Calculated properties

cubic zinc copper oxide (Zn3CuO4) (Pm-3m, No. 221)
functional: RPA@r2SCAN
remark: doubtful: it includes the strain energy of another functional's geometry
E_form: -1.36 eV per atom

Ti4NbW3Cu4 (I4mm)
functional: PET-OMat-S (machine-learned potential)
E_form: -0.11 eV per atom